DFT results

Within harmonic transition-state theory on optB88-vdW//rev-vdW-DF2, the reaction SiH* → H* + Si* on Si-terminated Mo3Si(110) (remark: the same calculation in rev-vdW-DF2 missed its lab check on barriers) is found to have a log10 k_fwd (s⁻¹) at 200 °C of 9.7, a log10 k_fwd (s⁻¹) at 300 °C of 10.2, a log10 k_fwd (s⁻¹) at 400 °C of 10.6 and a log10(k_rev/s⁻¹) at 300 °C, per site at unit coverages of 11.4.
MgCo6Ge6 in P6/mmm, hexagonal (r2SCAN structure) was studied in r²SCAN with spin–orbit coupling, where its ⟨vF⟩ equals 5.13 ×10⁵ m/s.
Within scalar-relativistic LDA, an isolated system of one neutral rubidium atom and one neutral lanthanum atom (lowest electronic state found, relative to the separate atoms) (remark: not checked against measurements) is found to have a two-body interaction energy at 1.4 Å separation of 59.96 eV, a two-body interaction energy at 1.5 Å separation of 41.85 eV, a two-body interaction energy at 1.6 Å separation of 29.45 eV, a two-body interaction energy at 1.8 Å separation of 14.69 eV, a two-body interaction energy at 2 Å separation of 7.028 eV and a two-body interaction energy at 2.2 Å separation of 3.049 eV.
an overlayer of NO on the Si-terminated hexagonal MoSi2(10-11) surface (1.07 nm² cell) was studied in rev-vdW-DF2 (remark: not checked against measurements; at best metastable in rev-vdW-DF2), where its ΔE_ads per adsorbate (mean, 0.9 nm^-2, negative = exothermic) equals -2.49 eV.
NHN adsorbed on the Ru(10-15) surface was studied in r²SCAN+rVV10//rev-vdW-DF2 (remark: the same calculation in rev-vdW-DF2 missed its lab check), where its formation energy w.r.t. NH3(g) + H2(g) equals 0.32 eV.
an unsupported (110) nanosheet comprising 4 cationic layers of orthorhombic Pbcn-HfO2 (indexed on a 4.9 × 5.7 × 5.2 Å cell, bare) was studied in r²SCAN+rVV10 (remark: this method missed its lab check), where its (d_1,2 − d_bulk)/d_bulk for cation planes numbered from the surface (mean over both sides of the slab) equals -0.6 % and its (d_2,3 − d_bulk)/d_bulk for cation planes numbered from the surface (mean over both sides of the slab) equals -0.6 %.
the gas-phase dissociation AlMe2(OCH2CF3) → AlMe(OCH2CF3) + CH3 was studied in r²SCAN-D4//ωB97X-D3(BJ) (remark: not checked against measurements), where its bond dissociation energy (BDE) at 0 K equals 3.28 eV.
gaseous MoOF⁻ (triplet, anion of: fluorooxomolybdenum) was studied in B2GP-PLYP-D3(BJ)//ωB97X-D3(BJ), where its relative electronic energy of the quintet state (triplet = 0) equals 0.47 eV.